At the SevenNet-0 (machine-learned potential) level, NbMnP(010) surface (Pnma) (slab thickness = 5.4 Å) shows a surface energy of 2.18 J/m2.

At the vdW-DF2 level, InGaN<sub>2</sub>(010) surface (Cm) (slab thickness = 6.7 Å) (remark: doubtful: it includes the strain energy of another functional's geometry) shows a surface energy of 1.36 J/m2.

At the PET-OMat-S (machine-learned potential) level, In substituting for Zn in ZnN2H4Se (P21) (1 in 4) shows a substitution energy of 0.77 eV.

According to DFT-LDA, Sn substituting for In in Pt2CuIn (P4/mmm) (25% Sn) has a density of states within about 0.4 eV of the Fermi level of 0.265 states/eV per atom.

According to GGA-PBEsol, RuCoSi<sub>2</sub>(110) surface (P4/mmm) (slab thickness = 8.1 Å) has a surface energy of 1.38 J/m2.

At the r2SCAN meta-GGA level, the (11-20) surface of HfMoN2 (P-6m2) (6.0 Å film) shows a calculated band gap of 0.00 eV.

According to GGA-PBEsol, LuBiV<sub>2</sub>O<sub>8</sub> (I-4) (remark: doubtful) has a mean electron mass of 2.31 m_e.

At the GGA-PBEsol level, Sb substituting for Si in Mg2SnSiN4 (I-4) (under +3% of biaxial strain in the (001) plane, 1 in 4) shows a lattice constant a of 4.852 Å, a lattice constant c of 8.740 Å, a mean distance from the doped site to its 4 nearest neighbours of 2.035 Å and a change in volume per atom of 4.045 %.